Relaxed structures from a DFT study of Mg on Si's site at the C core of the basal 90° Shockley partial in SiC (P63mc)

They can include metastable forms and reference structures, such as a clean host or a free molecule. Learned potentials proposed many of the starting structures, and made any amorphous part.

The defect in the dipole's cell (C448MgSi447, charge -2), relaxed in r2SCAN:
896
Lattice="19.5527 -20.1928 -1.5565 17.7566 20.1928 1.5522 0 0 12.3107" pbc="T T T"
C 8.896 -5.51 -0.065
C 17.576 -17.965 -0.012
Si 19.37 -17.342 -0.006
C 19.452 -15.448 -0.008
Si 15.938 -14.796 -0.01
Si 21.244 -14.823 -0.009
C 15.969 -12.907 -0.011
C 21.282 -12.918 -0.011
Si 14.205 -12.277 -0.011
Si 19.512 -12.288 -0.011
Si 24.852 -12.304 -0.018
C 14.205 -10.406 -0.013
C 19.52 -10.396 -0.011
C 24.863 -10.39 -0.013
Si 12.429 -9.792 -0.015
Si 17.742 -9.766 -0.011
Si 23.083 -9.752 -0.012
Si 28.433 -9.757 -0.015
C 12.414 -7.924 -0.021
C 17.722 -7.875 -0.012
C 23.076 -7.841 -0.01
C 28.443 -7.826 -0.008
Si 8.886 -7.35 -0.034
Si 14.173 -7.288 -0.015
Si 19.489 -7.241 -0.011
Si 24.858 -7.195 -0.008
Si 30.236 -7.204 -0.016
C 14.139 -5.421 -0.014
C 19.439 -5.352 -0.01
C 24.83 -5.283 -0.004
C 30.262 -5.286 -0.02
Si 10.654 -4.886 -0.026
Si 5.417 -4.807 -0.02
Si 15.877 -4.751 -0.011
Si 21.202 -4.705 -0.01
Si 32.083 -4.689 -0.01
Si 26.619 -4.616 0.031
C 10.69 -3.071 -0.026
C 5.494 -2.926 -0.015
C 15.788 -2.864 -0.006
C 21.09 -2.811 -0.013
C 32.163 -2.783 -0.015
Si 13.995 -2.261 -0.002
Si 3.802 -2.233 0.015
Si 19.267 -2.199 -0.008
Si 24.642 -2.115 0.011
Si 30.376 -2.107 -0.028
C 13.81 -0.376 0.006
C 19.061 -0.314 -0.006
C 36.009 -0.303 -0.003
C 26.565 -2.682 0.092
C 4.064 -0.341 0.075
Si 11.979 0.19 0.07
Si 5.966 0.251 0.133
Si 27.169 0.537 0.371
Mg 9.314 0.216 1.081
C 8.097 -3.01 1.338
Si 25.078 0.534 1.403
C 20.227 -17.979 1.536
C 22.116 -15.462 1.532
C 16.805 -15.433 1.529
Si 18.584 -14.809 1.529
Si 23.92 -14.847 1.525
C 13.325 -12.886 1.528
C 18.622 -12.913 1.528
C 23.951 -12.931 1.524
Si 16.856 -12.283 1.527
Si 22.179 -12.293 1.527
C 11.549 -10.415 1.526
C 16.86 -10.401 1.526
C 22.189 -10.391 1.528
C 27.538 -10.398 1.524
Si 9.772 -9.807 1.524
Si 15.084 -9.779 1.526
Si 20.408 -9.761 1.528
Si 25.76 -9.75 1.526
C 9.766 -7.949 1.511
C 15.066 -7.9 1.524
C 20.392 -7.861 1.528
C 25.762 -7.826 1.53
Si 11.531 -7.325 1.524
Si 16.824 -7.258 1.527
Si 22.167 -7.224 1.529
Si 27.55 -7.185 1.535
C 6.265 -5.452 1.516
C 11.515 -5.474 1.527
C 16.777 -5.376 1.529
C 22.12 -5.329 1.53
C 27.558 -5.264 1.547
Si 8.044 -4.852 1.452
Si 13.251 -4.797 1.525
Si 18.527 -4.727 1.529
Si 23.892 -4.674 1.533
Si 29.386 -4.654 1.533
C 2.892 -2.869 1.544
C 13.196 -2.93 1.535
C 18.419 -2.835 1.531
C 23.778 -2.78 1.535
C 29.455 -2.757 1.534
Si 6.398 -2.345 1.528
Si 11.422 -2.313 1.519
Si 16.612 -2.219 1.537
Si 21.939 -2.175 1.531
Si 33.119 -2.174 1.528
C 21.695 -0.293 1.529
C 33.359 -0.281 1.502
Si 19.892 0.327 1.537
Si 35.162 0.336 1.526
Si 29.926 0.394 1.525
C 14.373 2.17 1.545
C 19.723 2.219 1.539
C 8.89 2.283 1.454
Si 10.685 2.75 1.521
Si 5.183 2.799 1.55
Si 16.139 2.813 1.542
Si 21.465 2.864 1.538
Si 31.857 2.893 1.545
C 5.243 4.707 1.539
C 10.688 4.68 1.533
C 16.062 4.708 1.541
C 21.394 4.748 1.544
C 31.919 4.778 1.544
Si 7.055 5.322 1.512
Si 12.458 5.314 1.539
Si 17.83 5.351 1.541
Si 28.424 5.457 1.548
C 7.072 7.248 1.528
C 12.444 7.233 1.54
C 17.795 7.248 1.543
C 23.117 7.281 1.547
C 28.425 7.319 1.543
Si 10.652 7.855 1.538
Si 16.008 7.866 1.542
Si 21.339 7.887 1.545
Si 26.65 7.915 1.548
C 10.657 9.779 1.542
C 16.006 9.763 1.544
C 21.328 9.763 1.543
C 26.644 9.772 1.538
Si 14.228 10.401 1.544
Si 19.558 10.396 1.544
Si 24.868 10.384 1.54
C 24.868 12.247 1.535
C 14.252 12.31 1.547
C 19.573 12.286 1.546
Si 16.042 12.929 1.547
Si 21.351 12.901 1.543
C 21.392 14.78 1.545
Si 27.662 -2.092 1.608
C 11.273 -0.506 1.567
C 1.344 -0.315 1.553
C 16.4 -0.335 1.553
Si 3.16 0.304 1.572
Si 14.562 0.27 1.574
C 3.347 2.199 1.555
C 30.081 2.287 1.559
C 24.91 2.386 1.551
Si 26.661 2.991 1.602
C 26.663 4.845 1.574
Si 23.144 5.403 1.551
C 16.098 14.824 1.551
Si 17.896 15.451 1.551
C 18.006 17.346 1.558
Si 16.26 17.995 1.554
C 28.155 -0.239 1.738
C 6.744 -0.519 1.776
C 8.206 -0.582 2.609
Si 8.806 -2.314 2.901
Si 8.884 -7.333 3.044
C 8.88 -5.482 3.018
Si 10.618 -4.823 3.044
C 10.578 -2.947 3.048
Si 24.684 -2.119 3.043
C 24.412 -0.237 3
C 30.819 -0.249 3.015
Si 22.554 0.36 3.047
Si 7.936 2.759 2.971
C 17.572 -17.965 3.068
Si 19.366 -17.342 3.072
C 19.449 -15.448 3.069
Si 15.949 -14.783 3.068
Si 21.241 -14.822 3.069
C 15.976 -12.9 3.068
C 21.28 -12.918 3.066
Si 14.208 -12.279 3.068
Si 19.511 -12.288 3.067
Si 24.852 -12.304 3.062
C 14.207 -10.409 3.066
C 19.52 -10.396 3.067
C 24.864 -10.39 3.065
Si 12.431 -9.796 3.064
Si 17.741 -9.768 3.066
Si 23.083 -9.753 3.066
Si 28.433 -9.756 3.065
C 12.42 -7.933 3.059
C 17.721 -7.877 3.066
C 23.076 -7.841 3.067
C 28.443 -7.825 3.074
Si 14.174 -7.287 3.063
Si 19.489 -7.241 3.067
Si 24.859 -7.197 3.068
Si 30.236 -7.204 3.076
C 14.14 -5.418 3.064
C 19.438 -5.353 3.069
C 24.833 -5.286 3.069
C 30.264 -5.286 3.085
Si 5.421 -4.808 3.066
Si 15.875 -4.748 3.068
Si 21.2 -4.707 3.069
Si 32.09 -4.697 3.075
Si 26.623 -4.619 3.076
C 5.507 -2.934 3.074
C 15.781 -2.859 3.076
C 21.084 -2.816 3.069
C 32.183 -2.801 3.08
C 26.573 -2.686 3.078
Si 13.982 -2.251 3.075
Si 3.798 -2.241 3.083
Si 19.264 -2.2 3.071
Si 30.414 -2.111 3.071
C 13.724 -0.372 3.142
C 3.962 -0.344 3.119
C 19.051 -0.316 3.07
C 35.998 -0.302 3.077
Si 11.803 0.191 3.131
Si 0.505 0.321 3.096
Si 17.245 0.307 3.081
Si 32.564 0.36 3.053
C 6.055 2.145 3.078
C 11.643 2.109 3.076
C 17.067 2.202 3.078
C 22.353 2.246 3.08
C 32.708 2.254 3.078
C 27.525 2.376 3.148
Si 2.487 2.831 3.097
Si 13.428 2.766 3.082
Si 18.818 2.841 3.076
Si 24.068 2.929 3.1
Si 34.485 2.87 3.078
Si 29.276 2.998 3.094
C 7.933 4.688 3.051
C 13.37 4.677 3.078
C 18.738 4.729 3.079
C 24.029 4.8 3.1
C 29.299 4.849 3.083
Si 9.749 5.285 3.064
Si 15.146 5.328 3.081
Si 20.496 5.372 3.082
Si 25.78 5.444 3.107
Si 31.069 5.435 3.083
C 9.755 7.221 3.077
C 15.119 7.237 3.082
C 20.461 7.261 3.082
C 25.768 7.308 3.091
Si 7.975 7.869 3.073
Si 13.329 7.859 3.081
Si 18.68 7.876 3.081
Si 23.992 7.904 3.086
Si 29.309 7.917 3.082
C 13.331 9.769 3.084
C 18.672 9.764 3.082
C 23.983 9.768 3.08
Si 11.552 10.42 3.082
Si 16.898 10.398 3.083
Si 22.212 10.393 3.081
C 11.569 12.347 3.086
C 16.92 12.297 3.085
C 22.22 12.271 3.081
Si 18.702 12.919 3.085
Si 23.997 12.877 3.074
Si 13.368 12.951 3.085
C 18.756 14.808 3.088
C 13.413 14.852 3.086
Si 20.546 15.432 3.087
Si 15.225 15.467 3.089
C 15.328 17.366 3.09
Si 18.918 17.981 3.097
Si 5.768 0.244 3.159
Si 27.875 0.564 3.444
Si 8.307 0.204 4.293
C 8.065 -3.023 4.504
Si 29.969 0.539 4.473
C 8.776 2.094 4.511
C 20.225 -17.977 4.612
Si 22.035 -17.358 4.616
C 22.113 -15.46 4.608
C 16.802 -15.436 4.607
Si 18.583 -14.81 4.609
Si 23.917 -14.846 4.601
C 13.321 -12.893 4.607
C 18.621 -12.914 4.607
C 23.949 -12.931 4.6
Si 16.856 -12.282 4.607
Si 22.177 -12.293 4.604
C 11.549 -10.415 4.603
C 16.86 -10.4 4.606
C 22.189 -10.391 4.605
C 27.539 -10.4 4.602
Si 9.773 -9.807 4.598
Si 15.084 -9.777 4.605
Si 20.409 -9.76 4.605
Si 25.76 -9.749 4.604
C 9.766 -7.948 4.583
C 15.065 -7.897 4.604
C 20.394 -7.859 4.606
C 25.761 -7.824 4.608
Si 11.529 -7.321 4.587
Si 16.824 -7.257 4.605
Si 22.17 -7.221 4.606
Si 27.545 -7.176 4.613
C 6.259 -5.466 4.598
C 11.51 -5.465 4.579
C 16.776 -5.375 4.607
C 22.128 -5.324 4.607
C 27.535 -5.24 4.626
Si 8.027 -4.864 4.56
Si 13.247 -4.798 4.598
Si 18.527 -4.726 4.608
Si 23.904 -4.667 4.606
Si 29.34 -4.603 4.61
C 2.892 -2.864 4.622
C 13.185 -2.923 4.606
C 18.418 -2.835 4.611
C 23.812 -2.765 4.598
C 29.338 -2.629 4.606
Si 11.408 -2.366 4.61
Si 6.394 -2.287 4.611
Si 16.613 -2.218 4.613
Si 21.951 -2.172 4.601
Si 33.13 -2.174 4.61
C 1.35 -0.316 4.645
C 16.418 -0.333 4.623
C 21.697 -0.293 4.577
C 33.359 -0.282 4.608
Si 14.598 0.281 4.632
Si 19.893 0.327 4.598
Si 35.16 0.337 4.619
Si 25.119 0.387 4.599
C 3.358 2.194 4.641
C 14.393 2.177 4.617
C 19.719 2.22 4.614
C 24.957 2.284 4.632
C 30.14 2.389 4.622
Si 10.664 2.668 4.589
Si 5.199 2.787 4.632
Si 16.152 2.819 4.616
Si 21.459 2.865 4.615
Si 31.891 2.935 4.619
C 10.648 4.621 4.609
C 5.248 4.699 4.622
C 16.069 4.712 4.618
C 21.391 4.75 4.62
C 26.661 4.832 4.649
C 31.939 4.807 4.62
Si 7.057 5.315 4.597
Si 12.442 5.288 4.613
Si 17.834 5.354 4.618
Si 23.137 5.416 4.627
Si 28.424 5.446 4.632
C 7.073 7.244 4.612
C 12.433 7.217 4.617
C 17.797 7.25 4.62
C 23.113 7.289 4.624
C 28.425 7.313 4.623
Si 10.649 7.856 4.614
Si 16.01 7.867 4.619
Si 21.337 7.891 4.621
Si 26.65 7.914 4.626
C 10.657 9.779 4.62
C 16.006 9.765 4.621
C 21.327 9.766 4.62
C 26.643 9.771 4.616
Si 14.229 10.404 4.621
Si 19.557 10.397 4.621
Si 24.869 10.387 4.617
C 14.252 12.313 4.624
C 19.573 12.287 4.623
C 24.868 12.253 4.612
Si 16.042 12.93 4.624
Si 21.351 12.902 4.621
C 16.097 14.825 4.627
C 21.394 14.781 4.623
Si 17.896 15.452 4.628
C 18.004 17.35 4.634
Si 16.256 17.995 4.631
Si 27.381 -2.063 4.674
C 6.551 -0.391 4.727
Si 3.173 0.3 4.673
Si 26.667 2.972 4.676
C 11.02 -0.538 4.815
C 26.894 -0.232 4.799
C 9.475 -0.552 5.508
Si 8.973 -2.387 5.971
C 17.575 -17.965 6.144
C 19.451 -15.448 6.148
Si 15.938 -14.796 6.146
Si 21.241 -14.823 6.147
C 15.969 -12.907 6.145
C 21.28 -12.918 6.144
Si 14.205 -12.277 6.144
Si 19.511 -12.288 6.145
Si 24.851 -12.306 6.138
C 14.204 -10.406 6.142
C 19.52 -10.396 6.144
C 24.864 -10.391 6.142
Si 12.429 -9.791 6.141
Si 17.742 -9.766 6.144
Si 23.083 -9.753 6.144
Si 28.434 -9.756 6.14
C 12.414 -7.922 6.135
C 17.723 -7.875 6.143
C 23.076 -7.841 6.145
C 28.443 -7.825 6.147
Si 8.886 -7.351 6.122
Si 14.171 -7.283 6.141
Si 19.49 -7.241 6.144
Si 24.858 -7.195 6.147
Si 30.236 -7.204 6.139
C 8.893 -5.51 6.097
C 14.133 -5.41 6.142
C 19.44 -5.352 6.145
C 30.262 -5.285 6.135
Si 10.646 -4.885 6.132
Si 5.415 -4.807 6.134
Si 15.874 -4.749 6.145
Si 21.203 -4.705 6.145
Si 32.083 -4.689 6.145
C 10.657 -3.059 6.14
C 5.488 -2.928 6.136
C 21.091 -2.811 6.142
C 32.164 -2.783 6.14
Si 13.986 -2.256 6.149
Si 19.269 -2.198 6.146
Si 30.376 -2.107 6.127
C 19.065 -0.313 6.149
C 24.235 -0.261 6.103
C 30.641 -0.216 6.08
Si 22.49 0.351 6.127
Si 32.497 0.37 6.126
C 11.684 2.119 6.136
Si 7.948 2.726 6.091
Si 13.456 2.787 6.147
C 7.949 4.658 6.131
Si 9.754 5.28 6.144
Si 7.975 7.87 6.15
Si 19.369 -17.343 6.15
C 24.831 -5.283 6.152
Si 26.62 -4.616 6.186
C 15.778 -2.86 6.151
C 26.565 -2.682 6.247
Si 3.793 -2.235 6.169
Si 24.643 -2.115 6.167
C 13.788 -0.369 6.174
C 4.026 -0.341 6.237
C 36.007 -0.304 6.153
Si 11.981 0.22 6.204
Si 0.498 0.322 6.173
Si 17.247 0.309 6.16
C 6.085 2.152 6.192
C 17.068 2.203 6.158
C 22.345 2.246 6.15
C 32.696 2.255 6.157
C 27.513 2.353 6.227
Si 18.82 2.839 6.156
Si 24.063 2.934 6.154
Si 29.267 2.946 6.176
Si 34.48 2.866 6.16
C 13.377 4.687 6.153
C 18.739 4.728 6.158
C 24.026 4.801 6.158
C 29.292 4.817 6.169
Si 15.152 5.334 6.155
Si 20.497 5.372 6.16
Si 25.78 5.442 6.181
Si 31.062 5.424 6.16
C 9.755 7.216 6.152
C 15.121 7.239 6.157
C 20.462 7.261 6.16
C 25.768 7.307 6.167
Si 13.33 7.856 6.155
Si 18.68 7.877 6.159
Si 23.992 7.904 6.163
Si 29.309 7.919 6.16
C 13.333 9.766 6.158
C 18.672 9.764 6.16
C 23.983 9.768 6.157
Si 11.555 10.415 6.159
Si 16.898 10.398 6.16
Si 22.211 10.391 6.159
C 11.575 12.335 6.164
C 16.919 12.298 6.163
C 22.218 12.268 6.159
Si 13.37 12.949 6.165
Si 18.702 12.92 6.162
Si 23.994 12.869 6.153
C 13.419 14.849 6.168
C 18.756 14.809 6.165
Si 20.546 15.434 6.164
Si 15.228 15.466 6.167
C 15.335 17.364 6.171
Si 18.917 17.982 6.177
Si 5.9 0.252 6.293
Si 27.169 0.537 6.527
Si 9.402 0.202 7.333
C 8.08 -3.019 7.53
Si 8.037 -4.865 7.616
Si 25.078 0.535 7.559
C 8.965 2.105 7.568
C 20.226 -17.978 7.693
Si 22.038 -17.361 7.697
C 22.114 -15.462 7.687
C 16.804 -15.433 7.684
Si 18.583 -14.809 7.685
Si 23.917 -14.847 7.68
C 13.325 -12.886 7.683
C 18.622 -12.912 7.683
C 23.949 -12.931 7.678
Si 16.856 -12.282 7.682
Si 22.177 -12.293 7.682
C 11.549 -10.416 7.681
C 16.86 -10.401 7.681
C 22.189 -10.391 7.683
C 27.54 -10.399 7.677
Si 9.773 -9.809 7.679
Si 15.084 -9.778 7.681
Si 20.408 -9.761 7.683
Si 25.76 -9.75 7.681
C 9.767 -7.951 7.666
C 15.066 -7.899 7.677
C 20.392 -7.861 7.683
C 25.763 -7.826 7.685
Si 11.53 -7.325 7.679
Si 16.825 -7.257 7.681
Si 22.167 -7.224 7.684
Si 27.55 -7.185 7.69
C 6.26 -5.456 7.672
C 11.512 -5.469 7.681
C 16.778 -5.375 7.682
C 22.121 -5.329 7.685
C 27.558 -5.264 7.702
Si 13.242 -4.788 7.681
Si 18.528 -4.726 7.683
Si 23.893 -4.674 7.688
Si 29.386 -4.654 7.688
C 2.887 -2.87 7.7
C 13.172 -2.901 7.69
C 18.42 -2.835 7.684
C 23.778 -2.78 7.69
C 29.455 -2.757 7.689
Si 6.377 -2.356 7.678
Si 11.393 -2.314 7.675
Si 16.614 -2.218 7.689
Si 21.94 -2.174 7.686
Si 33.119 -2.174 7.684
C 11.157 -0.424 7.733
C 1.335 -0.316 7.715
C 16.404 -0.333 7.703
C 21.697 -0.292 7.684
C 33.358 -0.281 7.658
Si 3.145 0.304 7.734
Si 14.577 0.28 7.725
Si 19.896 0.328 7.692
Si 35.161 0.336 7.683
Si 29.926 0.394 7.68
C 3.345 2.198 7.713
C 14.382 2.176 7.699
C 19.724 2.22 7.695
C 30.081 2.287 7.714
C 24.91 2.386 7.706
Si 5.181 2.8 7.707
Si 10.75 2.751 7.669
Si 16.147 2.818 7.697
Si 21.465 2.865 7.694
Si 31.857 2.893 7.7
C 5.242 4.706 7.696
C 10.684 4.662 7.686
C 16.065 4.712 7.696
C 21.394 4.749 7.699
C 26.663 4.845 7.729
C 31.919 4.778 7.699
Si 7.055 5.312 7.667
Si 12.463 5.311 7.693
Si 17.832 5.353 7.696
Si 23.144 5.403 7.706
Si 28.424 5.457 7.704
C 7.073 7.24 7.684
C 12.441 7.228 7.695
C 17.796 7.25 7.698
C 23.117 7.281 7.702
C 28.425 7.319 7.698
Si 10.651 7.853 7.693
Si 16.009 7.867 7.698
Si 21.34 7.887 7.699
Si 26.649 7.915 7.703
C 10.658 9.777 7.697
C 16.006 9.764 7.699
C 21.328 9.764 7.698
C 26.643 9.772 7.693
Si 14.228 10.401 7.699
Si 19.558 10.396 7.699
Si 24.867 10.384 7.695
C 24.867 12.248 7.691
C 14.252 12.309 7.702
C 19.573 12.286 7.701
Si 16.042 12.929 7.702
Si 21.35 12.901 7.698
C 16.097 14.824 7.706
C 21.391 14.78 7.7
Si 17.896 15.451 7.706
C 18.005 17.346 7.713
Si 16.259 17.994 7.71
Si 27.662 -2.092 7.763
Si 26.661 2.991 7.757
C 6.715 -0.515 7.893
C 28.156 -0.239 7.893
C 8.228 -0.505 8.571
Si 8.811 -2.321 9.091
Si 7.943 2.719 9.137
C 17.571 -17.964 9.224
Si 19.365 -17.341 9.228
C 19.449 -15.447 9.225
Si 15.949 -14.783 9.224
Si 21.24 -14.821 9.224
C 15.976 -12.9 9.223
C 21.28 -12.917 9.222
Si 14.208 -12.279 9.223
Si 19.511 -12.288 9.223
Si 24.852 -12.304 9.213
C 14.207 -10.409 9.221
C 19.52 -10.396 9.222
C 24.864 -10.39 9.22
Si 12.432 -9.797 9.218
Si 17.741 -9.768 9.221
Si 23.083 -9.753 9.222
Si 28.433 -9.756 9.22
C 12.421 -7.934 9.211
C 17.722 -7.877 9.221
C 23.076 -7.841 9.223
C 28.443 -7.825 9.23
Si 8.885 -7.341 9.2
Si 14.175 -7.287 9.214
Si 19.489 -7.242 9.222
Si 24.859 -7.197 9.224
Si 30.236 -7.204 9.231
C 8.882 -5.491 9.174
C 14.141 -5.416 9.212
C 19.438 -5.353 9.223
C 24.833 -5.286 9.224
C 30.264 -5.286 9.24
Si 5.415 -4.815 9.222
Si 10.617 -4.829 9.201
Si 15.877 -4.749 9.221
Si 21.2 -4.707 9.223
Si 32.09 -4.697 9.231
Si 26.623 -4.619 9.231
C 5.496 -2.939 9.229
C 10.578 -2.945 9.203
C 15.784 -2.858 9.224
C 21.085 -2.816 9.223
C 32.183 -2.802 9.235
C 26.573 -2.686 9.234
Si 13.99 -2.253 9.231
Si 3.79 -2.245 9.24
Si 19.266 -2.2 9.225
Si 24.684 -2.119 9.199
Si 30.414 -2.111 9.226
C 19.053 -0.316 9.223
C 35.997 -0.302 9.235
C 24.412 -0.237 9.156
C 30.819 -0.249 9.171
Si 17.25 0.308 9.234
Si 22.554 0.36 9.203
Si 32.563 0.36 9.209
C 6.064 2.135 9.228
C 11.663 2.112 9.236
C 17.068 2.203 9.234
C 22.353 2.246 9.235
C 32.708 2.254 9.233
Si 13.444 2.774 9.242
Si 18.819 2.841 9.232
Si 34.484 2.87 9.234
Si 29.275 2.998 9.249
C 7.948 4.652 9.183
C 13.373 4.68 9.234
C 18.738 4.729 9.235
C 29.299 4.849 9.238
Si 9.755 5.276 9.223
Si 15.15 5.33 9.237
Si 20.496 5.373 9.237
Si 31.069 5.434 9.238
C 9.755 7.214 9.23
C 15.12 7.238 9.236
C 20.461 7.261 9.237
C 25.768 7.308 9.246
Si 7.975 7.87 9.224
Si 13.329 7.857 9.237
Si 18.68 7.877 9.237
Si 23.992 7.903 9.241
Si 29.309 7.917 9.237
C 13.331 9.768 9.238
C 18.671 9.764 9.237
C 23.983 9.767 9.235
Si 11.553 10.42 9.237
Si 16.898 10.398 9.238
Si 22.212 10.392 9.237
C 11.569 12.347 9.241
C 16.919 12.297 9.24
C 22.218 12.27 9.236
Si 18.702 12.919 9.24
Si 23.994 12.873 9.23
Si 13.368 12.951 9.24
C 18.754 14.807 9.244
C 13.413 14.852 9.242
Si 20.543 15.43 9.242
Si 15.225 15.467 9.244
C 15.328 17.366 9.246
C 13.73 -0.371 9.273
C 3.971 -0.347 9.275
Si 5.775 0.237 9.309
Si 11.854 0.198 9.322
Si 0.502 0.322 9.255
C 27.525 2.376 9.304
Si 24.068 2.929 9.256
C 24.029 4.8 9.256
Si 25.78 5.444 9.262
Si 18.914 17.98 9.254
Si 27.875 0.564 9.599
Si 8.371 0.2 10.394
C 8.043 -3.043 10.644
Si 29.969 0.539 10.629
C 9.768 -7.951 10.739
Si 11.53 -7.324 10.741
C 11.516 -5.468 10.73
Si 8.019 -4.878 10.709
C 21.696 -0.293 10.733
C 8.79 2.091 10.67
Si 7.057 5.313 10.74
C 20.226 -17.977 10.765
Si 22.038 -17.358 10.77
C 22.115 -15.46 10.761
C 16.802 -15.435 10.763
Si 18.583 -14.81 10.764
Si 23.92 -14.846 10.754
C 13.322 -12.893 10.762
C 18.622 -12.913 10.762
C 23.951 -12.93 10.753
Si 16.857 -12.282 10.763
Si 22.178 -12.293 10.759
C 11.55 -10.416 10.758
C 16.86 -10.401 10.761
C 22.19 -10.391 10.76
C 27.538 -10.4 10.755
Si 9.773 -9.809 10.754
Si 15.084 -9.777 10.759
Si 20.409 -9.76 10.761
Si 25.76 -9.749 10.759
C 15.065 -7.898 10.756
C 20.394 -7.859 10.761
C 25.761 -7.824 10.763
Si 16.824 -7.258 10.759
Si 22.169 -7.221 10.762
Si 27.545 -7.176 10.769
C 6.253 -5.475 10.753
C 16.777 -5.376 10.76
C 22.127 -5.323 10.762
C 27.535 -5.24 10.781
Si 13.257 -4.807 10.753
Si 18.527 -4.727 10.762
Si 23.904 -4.667 10.761
Si 29.34 -4.604 10.765
C 2.892 -2.864 10.781
C 13.212 -2.94 10.755
C 18.419 -2.836 10.764
C 23.812 -2.765 10.753
C 29.338 -2.629 10.761
Si 11.447 -2.373 10.76
Si 6.389 -2.304 10.769
Si 16.616 -2.219 10.766
Si 21.951 -2.172 10.756
Si 33.13 -2.174 10.766
Si 27.381 -2.063 10.829
C 6.619 -0.409 10.846
C 1.358 -0.316 10.801
C 16.42 -0.334 10.769
C 33.359 -0.282 10.764
Si 3.186 0.3 10.831
Si 14.602 0.278 10.786
Si 19.891 0.326 10.754
Si 35.159 0.337 10.776
Si 25.118 0.387 10.755
C 3.361 2.193 10.793
C 14.391 2.176 10.776
C 19.718 2.219 10.77
C 24.957 2.284 10.787
C 30.139 2.389 10.778
Si 10.673 2.667 10.759
Si 5.203 2.785 10.789
Si 16.15 2.818 10.775
Si 21.458 2.864 10.771
Si 31.89 2.935 10.774
Si 26.667 2.972 10.831
C 10.649 4.62 10.766
C 5.249 4.698 10.77
C 16.068 4.711 10.774
C 21.391 4.75 10.776
C 26.661 4.831 10.805
C 31.939 4.806 10.775
Si 12.443 5.288 10.773
Si 17.834 5.353 10.774
Si 23.137 5.416 10.782
Si 28.424 5.446 10.787
C 7.073 7.243 10.754
C 12.433 7.216 10.773
C 17.797 7.25 10.775
C 23.113 7.289 10.779
C 28.425 7.312 10.779
Si 10.649 7.855 10.77
Si 16.01 7.867 10.775
Si 21.337 7.89 10.777
Si 26.65 7.913 10.782
C 10.657 9.778 10.774
C 16.006 9.764 10.776
C 21.326 9.765 10.775
C 26.643 9.77 10.771
Si 14.229 10.404 10.776
Si 19.557 10.396 10.777
Si 24.868 10.384 10.772
C 24.868 12.25 10.767
C 14.252 12.313 10.779
C 19.571 12.285 10.778
Si 16.042 12.93 10.779
Si 21.349 12.9 10.777
C 16.097 14.825 10.782
C 21.39 14.778 10.778
Si 17.895 15.452 10.784
C 18.003 17.349 10.791
Si 16.255 17.995 10.788
C 11.107 -0.554 10.914
C 26.894 -0.232 10.954
C 9.577 -0.701 11.343
Si 9.024 -2.368 12.061
C 30.641 -0.216 12.236
C 24.234 -0.261 12.258
Si 0.501 0.323 12.327
Si 17.24 0.306 12.317
Si 22.489 0.35 12.283
Si 32.496 0.371 12.282
C 11.659 2.107 12.305
C 6.088 2.155 12.339
C 17.065 2.2 12.315
C 22.344 2.245 12.306
C 32.696 2.256 12.312
Si 7.947 2.757 12.275
Si 13.434 2.776 12.31
Si 18.818 2.838 12.312
Si 24.063 2.933 12.309
Si 29.267 2.946 12.332
Si 34.48 2.867 12.316
C 7.937 4.691 12.266
C 13.374 4.682 12.31
C 18.738 4.727 12.314
C 24.026 4.801 12.314
C 29.292 4.817 12.324
Si 9.75 5.285 12.303
Si 15.148 5.33 12.311
Si 20.496 5.371 12.315
Si 25.78 5.442 12.336
Si 31.062 5.423 12.316
C 9.756 7.222 12.307
C 15.121 7.237 12.312
C 20.461 7.26 12.316
C 25.768 7.307 12.323
Si 7.975 7.868 12.301
Si 13.33 7.857 12.311
Si 18.68 7.876 12.315
Si 23.992 7.903 12.318
Si 29.309 7.918 12.315
C 13.333 9.767 12.313
C 18.671 9.764 12.316
C 23.983 9.767 12.313
Si 11.555 10.415 12.314
Si 16.897 10.398 12.316
Si 22.21 10.389 12.314
C 11.575 12.335 12.318
C 16.919 12.297 12.318
C 22.215 12.265 12.314
Si 13.37 12.948 12.32
Si 18.702 12.919 12.318
Si 23.991 12.863 12.309
C 13.419 14.849 12.324
C 18.755 14.809 12.321
Si 20.545 15.433 12.321
Si 15.228 15.466 12.323
C 15.335 17.364 12.327
Si 18.918 17.981 12.334
C 27.513 2.353 12.383
